V_O near the SiO2/Si3N4 interface, 5.2 Å into the amorphous SiO2 from interface 2, at a site bonded to 2 Si / r²SCAN (remark: one site in one model; shallow levels aren't counted) / stable charge state across the a-Si3N4 band gap 0.00 e